(111) surface of rhodium carrying 9.1 F per nm² on the terrace, etch step *RhF3 + *F → RhF4(g) (the Rh is an adatom, and takes F from the terrace), simulation cell with a 0.99 nm² cross-section parallel to the surface
functional: transition-state theory on rev-vdW-DF2//r²SCAN+rVV10
remark: not checked against measurements; its electronic state is in doubt; r2SCAN+rVV10's magnetism here may be an artefact; the products lie above the transition state
log10(k/s⁻¹) for barrier crossing at 25 °C: 10.3
log10(k/s⁻¹) for barrier crossing at 250 °C: 11.2
log10(k/s⁻¹) for barrier crossing at 600 °C: 11.8

a-SiO2 with 4.1 OH/nm², reaction O-H* + O-HfBr3* → (O)2HfBr2* + HBr (later ligand exchange; following O-H* + HfBr4 → O-HfBr3* + HBr; the grafted Hf is bonded to one O and one OH of the surface), cell cross-section 1.45 nm² parallel to the surface
functional: transition-state theory on rev-vdW-DF2//r²SCAN+rVV10
remark: r2SCAN+rVV10 missed its lab check on barriers; one patch of a glass that a learned potential made; the products lie above the transition state
log10(k/s⁻¹) at 100 °C: 7.1
log10(k/s⁻¹) at 200 °C: 8.4
log10(k/s⁻¹) at 300 °C: 9.2
log10(k/s⁻¹) at 400 °C: 9.8

Si(001)-2×1 with H background coverage around the reaction site and one P atom just beneath that site, reaction Cl* + H* → HCl(g) (recombinative desorption) at neighbouring atoms of two dimers in one row (Si-Cl and Si-H), cell cross-section 2.36 nm² parallel to the surface
functional: transition-state theory on r²SCAN+rVV10
remark: this method missed its lab check on barriers; the products lie above the transition state
log10(k/s⁻¹) at 400 °C: -1.5
log10(k/s⁻¹) at 600 °C: 1.9
log10(k/s⁻¹) at 800 °C: 4.1
log10(k/s⁻¹) at 1000 °C: 5.6

otherwise hydrogen-terminated 4H-SiC(000-1) surface with steps one bilayer high, reaction B(CH3)3(g) → B(CH3)2* + CH3* (dissociative adsorption) at two neighbouring atoms of a step's edge (bare Si and bare Si), cell cross-section 2.62 nm² parallel to the surface
functional: transition-state theory on ωB97M-V//r²SCAN+rVV10
remark: r2SCAN+rVV10 missed its lab check on barriers; a spin crossing wasn't calculated
lg(k/s⁻¹), adsorbed state → TS, at 1100 °C: 12.5
lg(k/s⁻¹), adsorbed state → TS, at 1350 °C: 12.6